Computed values

formula; symmetry; system; method; remark; result
C; Fd-3m; [100] tensile test at a constant confining pressure of 4 GPa, other stresses relaxed, stress and strain measured from the hydrostatically compressed state; r²SCAN; past the first instability in r2SCAN; effective elastic modulus of the slowest sound wave at tensile strain ε = 32.5% -7.2 GPa
NiAl; Pm-3m; [100] tensile test at a constant confining pressure of 8 GPa, other stresses relaxed, stress and strain measured from the hydrostatically compressed state; r²SCAN; past the first instability in r2SCAN; "effective elastic modulus of the slowest sound wave at tensile strain ε = 40% -8.9 GPa; effective elastic modulus of the slowest sound wave at tensile strain ε = 42.5% -14.6 GPa; effective elastic modulus of the slowest sound wave at tensile strain ε = 47.5% -31.0 GPa; effective elastic modulus of the slowest sound wave at tensile strain ε = 55% -55.5 GPa"
Rh; Fm-3m; [111] tensile test at a constant confining pressure of 8 GPa, other stresses relaxed, stress and strain measured from the hydrostatically compressed state; r²SCAN; "run without spin, though a magnetic state lies lower at the highest stress; past the first instability in r2SCAN"; "effective elastic modulus of the slowest sound wave at tensile strain ε = 10% 52.3 GPa; effective elastic modulus of the slowest sound wave at tensile strain ε = 17.5% 1.4 GPa"
Al; Fm-3m; relaxed shear on the (111) plane in the [11-2] direction at a fixed hydrostatic pressure of −2 GPa, stress and strain measured from equilibrium at that pressure; r²SCAN; past the first instability in r2SCAN; ρv² of the slowest elastic wave under 17.5% shear strain 7.0 GPa
W; Im-3m; in tension along [100], other stresses relaxed; r²SCAN; -; effective elastic modulus of the slowest sound wave at tensile strain ε = 12.5% 29.8 GPa
RuAl; Pm-3m; fully relaxed (001)[100] shear deformation; r²SCAN; past the first instability in r2SCAN; "ρv² of the slowest elastic wave under 17.5% shear strain 55.8 GPa; ρv² of the slowest elastic wave under 21% shear strain 39.3 GPa; ρv² of the slowest elastic wave under 24.5% shear strain 22.1 GPa"
Ge; Fd-3m; [100] tensile test at a constant confining pressure of 8 GPa, other stresses relaxed, stress and strain measured from the hydrostatically compressed state; r²SCAN; -; "effective elastic modulus of the slowest sound wave at tensile strain ε = 15% 12.0 GPa; effective elastic modulus of the slowest sound wave at tensile strain ε = 20% 3.7 GPa"
Ru; P6_3/mmc; [1-100] shear on (0001) at fixed hydrostatic p = 4 GPa, other σij relaxed, σ and ε taken with respect to the unsheared state at p; r²SCAN; -; ρv² of the slowest elastic wave under 12.2% shear strain 28.6 GPa
Ir; Fm-3m; in shear on (110) along [001], other stresses relaxed; r²SCAN; -; "ρv² of the slowest elastic wave under 7% shear strain 151.7 GPa; ρv² of the slowest elastic wave under 10.5% shear strain 116.8 GPa"
CoSi2; Fm-3m; C1 (fluorite) structure, fully relaxed tensile deformation in the [111] direction; r²SCAN; "the structure may change to another form before the highest stress; past the first instability in r2SCAN"; "effective elastic modulus of the slowest sound wave at tensile strain ε = 25% 33.3 GPa; effective elastic modulus of the slowest sound wave at tensile strain ε = 30% 27.4 GPa"
Ga2O3; C2/m; β-Ga2O3 type, a > c > b, monoclinic angle 104°, [101] tension, other stress components relaxed; r²SCAN; -; effective elastic modulus of the slowest sound wave at tensile strain ε = 10.9% 12.4 GPa
MoSi2; I4/mmm; C11b structure, under a constant hydrostatic pressure of 4 GPa, in shear on (110) along [1-11], other stresses relaxed, stress and strain counted from the hydrostatic state; r²SCAN; -; ρv² of the slowest elastic wave under 21% shear strain 52.8 GPa
ZrB2; P6/mmm; AlB2 structure, sheared on the (10-10) plane in the [-12-10] direction, all other stresses zero; r²SCAN; -; ρv² of the slowest elastic wave under 17.5% shear strain 4.8 GPa
GaN; P6_3mc; WZ, uniaxial strain ⊥ (11-20), laterally clamped; r²SCAN; -; effective elastic modulus of the slowest sound wave at tensile strain ε = 21% 1.3 GPa
Au; Fm-3m; fully relaxed (111)[-1-12] shear deformation; r²SCAN; -; ρv² of the slowest elastic wave under 7% shear strain 1.8 GPa
Al2O3; R-3c; corundum-type, uniaxial strain ⊥ (0001), laterally clamped; r²SCAN; -; effective elastic modulus of the slowest sound wave at tensile strain ε = 12% 21.4 GPa